Ca3ScCoO6 in R-3c / PBE+U / total magnetic moment per atom: 0.0 μB per atom